Simulation summary

| compound | system | method | remark | result |
|---|---|---|---|---|
| dissociation of adsorbed HCO into adsorbed CH and O on the Al/Co-terminated CoAl(110) surface | - | r2SCAN+rVV10//rev-vdW-DF2 | the same calculation in rev-vdW-DF2 missed its lab check; the slab's lower magnetic state isn't used | energy barrier for the surface reaction from the adsorbed initial state 0.51 eV |
| dissociation of adsorbed HCOOH into adsorbed COOH and H on CO-precovered Rh(111) (9.9 CO per nm²) | 1.01 nm² surface supercell | rev-vdW-DF2 | this method missed its lab check on clean surfaces' barriers | energy barrier for the surface reaction from the adsorbed initial state 1.23 eV; reverse activation energy relative to the separately adsorbed products 0.81 eV; apparent activation barrier, referenced to the gas-phase reactant 0.34 eV |